{"formula": "ligand substitution [Bi(H2O2)(OH)(H2O)4]²⁺ + HO2⁻ ⇄ [Bi(HO2)2(H2O)4]⁺ + H2O in aqueous medium", "case": "ligand, in any protonation state: peroxide", "xc": "r2SCAN-D4/SMD//B3LYP-D4 with 12 explicit outer waters", "remark": "the same calculation in ωB97M-V/SMD missed its lab check; the method's mean absolute error on like measurements is 1.9 log units", "log10 of the stability constant at 25 °C": 6.8}
{"formula": "reaction of [Hg(NH3)(H2O)5]²⁺ with NH3 in water to give [Hg(NH3)2(H2O)3]²⁺ and 2 H2O", "xc": "LC-ωPBE-D3(BJ)/SMD//B3LYP-D4 with no outer waters", "remark": "the same calculation in ωB97M-V/SMD missed its lab check; the method's mean absolute error on like measurements is 8.8 log units", "log10 of the stability constant at 25 °C": 14.6}
{"formula": "[Mg(H2O)6]²⁺ + C5H7O2⁻ = [Mg(C5H7O2)(H2O)4]⁺ + 2 H2O (aqueous)", "case": "ligand, in any protonation state: acetylacetonate", "xc": "ωB97M-V/SMD//B3LYP-D4 with 12 explicit outer waters", "remark": "this method missed its lab check; the method's mean absolute error on like measurements is 1.8 log units", "log10 of the stability constant at 25 °C": 8.6, "ΔG°_rxn(25 °C) [kJ mol⁻¹]": -49.1}
{"formula": "ligand substitution in water (HPO4²⁻ + [Bi(H2O)8]³⁺ ⇌ [Bi(H2PO4)(OH)(H2O)4]⁺ + 3 H2O)", "case": "ligand, in any protonation state: phosphate", "xc": "DLPNO-CCSD(T)/CBS//B3LYP-D4 plus ωB97M-V/SMD solvation with no outer waters", "remark": "the same calculation in ωB97M-V/SMD missed its lab check; the method's mean absolute error on like measurements is 9.5 log units", "log10 of the stability constant at 25 °C": 25.7}
{"formula": "aqueous-phase ligand substitution step [Zn(H2O)6]²⁺ + CH5N ⇄ [Zn(CH5N)(H2O)5]²⁺ + H2O", "case": "ligand, in any protonation state: methylamine", "xc": "ωB97M-V/SMD//B3LYP-D4 with 12 explicit outer waters", "remark": "this method missed its lab check; the method's mean absolute error on like measurements is 1.8 log units", "log10 of the stability constant at 25 °C": 4.2, "ΔG°_rxn(25 °C) [kJ mol⁻¹]": -23.9}
{"formula": "ligand substitution [Ba(H2O)9]²⁺ + HO2⁻ ⇄ [Ba(HO2)(H2O)8]⁺ + H2O in aqueous medium", "case": "ligand, in any protonation state: peroxide", "xc": "r2SCAN-D4/SMD//B3LYP-D4 with 12 explicit outer waters", "remark": "the same calculation in ωB97M-V/SMD missed its lab check; the method's mean absolute error on like measurements is 1.9 log units", "log10 of the stability constant at 25 °C": 0.5}
{"formula": "the aqueous equilibrium [Ru(H2O)6]³⁺ + C10H8N2 ⇌ [Ru(C10H8N2)(H2O)4]³⁺ + 2 H2O", "case": "ligand, in any protonation state: 2,2′-bipyridine", "xc": "r2SCAN-D4/SMD//B3LYP-D4 with 12 explicit outer waters", "remark": "the same calculation in ωB97M-V/SMD missed its lab check; the method's mean absolute error on like measurements is 1.9 log units", "log10 of the stability constant at 25 °C": 20.9}
{"formula": "the aqueous equilibrium [RuF5(H2O)]⁻ + F⁻ ⇌ [RuF6]²⁻ + H2O", "xc": "ωB97M-V/SMD//B3LYP-D4 with 12 explicit outer waters", "remark": "this method missed its lab check; the method's mean absolute error on like measurements is 1.8 log units", "log10 of the stability constant at 25 °C": -1.9, "ΔG°_rxn(25 °C) [kJ mol⁻¹]": 10.8}
{"formula": "[Ni(H2O)6]²⁺ + CO3²⁻ = [Ni(CO3)(H2O)4] + 2 H2O (aqueous)", "case": "ligand, in any protonation state: carbonate", "xc": "LC-ωPBE-D3(BJ)/SMD//B3LYP-D4 with no outer waters", "remark": "the same calculation in ωB97M-V/SMD missed its lab check; the method's mean absolute error on like measurements is 8.8 log units", "log10 of the stability constant at 25 °C": 17.8}
{"formula": "the aqueous equilibrium [Co(H2O)6]²⁺ + C2H4NO2⁻ ⇌ [Co(C2H4NO2)(H2O)4]⁺ + 2 H2O", "case": "ligand, in any protonation state: glycinate", "xc": "ωB97M-V/SMD//B3LYP-D4 with 12 explicit outer waters", "remark": "this method missed its lab check; the method's mean absolute error on like measurements is 1.8 log units", "log10 of the stability constant at 25 °C": 6.7, "ΔG°_rxn(25 °C) [kJ mol⁻¹]": -38.0}
{"formula": "ligand substitution [Ni(H2O)6]²⁺ + C7H5N2⁻ ⇄ [Ni(C7H5N2)(H2O)5]⁺ + H2O in aqueous medium", "case": "ligand, in any protonation state: benzimidazole", "xc": "PBE0-D3(BJ)/SMD//B3LYP-D4 with no outer waters", "remark": "the same calculation in ωB97M-V/SMD missed its lab check; the method's mean absolute error on like measurements is 8.8 log units", "log10 of the stability constant at 25 °C": 10.2}
{"formula": "the aqueous equilibrium [Ba(H2O)9]²⁺ + C3H2O4²⁻ ⇌ [Ba(C3H2O4)(H2O)6] + 3 H2O", "case": "ligand, in any protonation state: malonate", "xc": "r2SCAN-D4/SMD//B3LYP-D4 with 12 explicit outer waters", "remark": "the same calculation in ωB97M-V/SMD missed its lab check; the method's mean absolute error on like measurements is 1.9 log units", "log10 of the stability constant at 25 °C": 1.5}
{"formula": "aqueous ligand substitution ([Cu(CN)(H2O)3] + CN⁻ = [Cu(CN)2(H2O)2]⁻ + H2O)", "case": "ligand, in any protonation state: cyanide", "xc": "PBE0-D3(BJ)/SMD//B3LYP-D4 with no outer waters", "remark": "the same calculation in ωB97M-V/SMD missed its lab check; the method's mean absolute error on like measurements is 8.8 log units", "log10 of the stability constant at 25 °C": 15.1}
{"formula": "ligand substitution [Pt(H2O)4]²⁺ + C6H4N3⁻ ⇄ [Pt(C6H5N3)(OH)(H2O)2]⁺ + H2O in aqueous medium", "case": "ligand, in any protonation state: benzotriazole", "xc": "DLPNO-CCSD(T)/CBS//B3LYP-D4 plus ωB97M-V/SMD solvation with no outer waters", "remark": "the same calculation in ωB97M-V/SMD missed its lab check; the method's mean absolute error on like measurements is 9.5 log units", "log10 of the stability constant at 25 °C": 25.9}
{"formula": "ligand substitution in water (C2H6O7P2²⁻ + [Bi(H2O)8]³⁺ ⇌ [Bi(C2H6O7P2)(H2O)6]⁺ + 2 H2O)", "case": "ligand, in any protonation state: 1-hydroxyethane-1,1-diphosphonate", "xc": "ωB97M-V/SMD//B3LYP-D4 with 12 explicit outer waters", "remark": "this method missed its lab check; the method's mean absolute error on like measurements is 1.8 log units", "log10 of the stability constant at 25 °C": 9.9, "ΔG°_rxn(25 °C) [kJ mol⁻¹]": -56.7}
{"formula": "Cl⁻ coordination to the [ZrCl3(H2O)4]⁺ cation in water, giving neutral [ZrCl4(H2O)2] with loss of 2 H2O", "xc": "LC-ωPBE-D3(BJ)/SMD//B3LYP-D4 with no outer waters", "remark": "the same calculation in ωB97M-V/SMD missed its lab check; the method's mean absolute error on like measurements is 8.8 log units", "log10 of the stability constant at 25 °C": 9.6}